DFT results

| crystal | symmetry | theory | result |
|---|---|---|---|
| Au5AgSb6 | C2/m | r2SCAN | shear modulus 21.1 GPa; Young's modulus 58.6 GPa; Poisson ratio 0.38; density 10.8 g/cm³; hydrostatic bulk modulus 84.7 GPa; universal anisotropy index 6.6 |
| Tl2CdSnSe4 | I-42m | r2SCAN+rVV10 | electrons per atom (filled shells, Tl 6s) 1.9; band centre from the valence band top (filled shells, Tl 6s) -4.70 eV; electrons per atom (filled shells, Tl 6p) 1.0; electrons per atom (filled shells, Cd 4d) 10; band centre from the valence band top (filled shells, Cd 4d) -8.49 eV; electrons per atom (filled shells, Sn 5s) 1.3 |
| AlFeMnSi | Pmmm | r2SCAN | reflectance (450 nm) 49 %; reflectance (550 nm) 51 %; reflectance (633 nm) 51 %; reflectance (650 nm) 51 % |
| FeWSi | Pnma | r2SCAN | states at the Fermi level 0.68 per eV per atom |